Computed values

| formula | functional | remark | result |
|---|---|---|---|
| hexagonal C (0001)/LaH₂ (111) stack | r²SCAN+rVV10 | - | separation work 0.678 J m-2; closest atomic contact across the interface 2.64 Å; V_CPD 1.62 eV |
| R-3c FeBO3(0001) on Fm-3m K2Se(111) | r²SCAN+rVV10 | - | separation work 0.547 J m-2; closest atomic contact across the interface 2.60 Å; interfacial dipole shift 2.95 eV |
| LaOBr (001)/KYS₂ (0001) stack, lattice match 2 | r²SCAN+rVV10 | - | separation work 0.161 J m-2; closest atomic contact across the interface 3.42 Å; interfacial dipole shift 0.916 eV |
| AlGaAs₂ (100) [zincblende (110)]/SrF₂ (110) stack | r²SCAN+rVV10 | - | separation work 1.14 J m-2; closest atomic contact across the interface 1.81 Å; interfacial dipole shift 2.98 eV |
| La₂SiO₅ (100)/SrO (100) stack | r²SCAN+rVV10 | - | separation work 1.15 J m-2; closest atomic contact across the interface 2.42 Å; interfacial dipole shift 0.0767 eV |
| In (101)/PdCoO₂ (0001) stack | r²SCAN+rVV10 | - | separation work 3.75 J m-2; closest atomic contact across the interface 2.51 Å; V_CPD -0.540 eV |
| Cmcm Ta3N5(001) on I4/m CsAgO(101) | r²SCAN+rVV10 | - | separation work 1.03 J m-2; closest atomic contact across the interface 1.97 Å; interfacial dipole shift 2.22 eV |
| GaO₂H (100)/PbSe (100) stack | r²SCAN+rVV10 | - | separation work 0.474 J m-2; closest atomic contact across the interface 2.75 Å; interfacial dipole shift -0.0557 eV |
| ThNi₂ (10-10)/MnAs (10-10) stack, lattice match 2 | r²SCAN+rVV10 | - | separation work 3.14 J m-2; closest atomic contact across the interface 2.30 Å; V_CPD -0.278 eV |
| tetragonal BaTiO₃ (100)/PbTe (100) stack | r²SCAN+rVV10 | - | separation work 0.560 J m-2; closest atomic contact across the interface 2.41 Å; interfacial dipole shift -0.113 eV |
| ErMg (111)/TiO₂ (101) (P4₂/mnm) stack, lattice match 2 | r²SCAN+rVV10 | this method failed a lab check: work of separation | separation work 2.67 J m-2 |
| Fm-3m LiCl(100) on Aea2 Si2CN4(100) | r²SCAN+rVV10 | - | separation work 0.430 J m-2; closest atomic contact across the interface 1.94 Å; interfacial dipole shift -1.14 eV |
| Sm₂O₂S (01-11)/AuI (001) stack | r²SCAN+rVV10 | - | separation work 0.285 J m-2; closest atomic contact across the interface 2.90 Å; interfacial dipole shift -0.0105 eV |
| Sb(0001) on HfO2(101) (tetragonal zirconia structure) | r²SCAN+rVV10 | this method failed a lab check: a work of adhesion's change between two substrates | ideal work of separation (W_sep) 0.340 J m-2; W_adh (upper limit 2 × metal surface energy) 0.344 J m-2; wetting angle θ 81.7 ° |
| Hf (0001)/Au (111) stack | r²SCAN+rVV10 | - | separation work 3.88 J m-2; closest atomic contact across the interface 2.69 Å; V_CPD -0.692 eV |
| P63/m Ti3Se4(10-10) on Pm-3m HfRu(100) | r²SCAN+rVV10 | - | separation work 2.45 J m-2; closest atomic contact across the interface 2.43 Å; V_CPD -0.233 eV |
| BaAg₂ (011)/CaAg (111) stack | r²SCAN+rVV10 | - | separation work 1.09 J m-2; closest atomic contact across the interface 2.77 Å; V_CPD -0.877 eV |
| ZrSi (001)/PtTe₂ (0001) stack | r²SCAN+rVV10 | - | separation work 1.25 J m-2; closest atomic contact across the interface 2.80 Å; V_CPD -0.881 eV |
| MnIr (112)/SiS₂ (010) stack | r²SCAN+rVV10 | this method failed a lab check: work of separation | separation work 1.32 J m-2 |
| Sb₂TeSe₂ (0001)/rhombohedral Al₂O₃ (01-12) stack, lattice match 2 | r²SCAN+rVV10 | - | separation work 0.387 J m-2; closest atomic contact across the interface 3.06 Å; interfacial dipole shift -0.355 eV |
| Bi₄Se₃ (0001)/K₃As (0001) stack | r²SCAN+rVV10 | this method failed a lab check: work of separation | separation work 0.630 J m-2 |
| FePd (100)/Au (100) stack, lattice match 2 | r²SCAN+rVV10 | - | separation work 3.04 J m-2; closest atomic contact across the interface 2.62 Å; V_CPD -1.11 eV |
| AlGaN₂ (010) [wurtzite (10-10)]/AlN (10-10) stack | r²SCAN+rVV10 | - | separation work 4.89 J m-2; closest atomic contact across the interface 1.88 Å; interfacial dipole shift 0.321 eV |
| CsBr (110)/Xe (110) stack | r²SCAN+rVV10 | - | separation work 0.116 J m-2; closest atomic contact across the interface 4.17 Å; interfacial dipole shift 0.170 eV |